Computed values

r²SCAN+SOC run on monoclinic W2NiP3 (C2/m) finished: V/N = 14.0 Å³/atom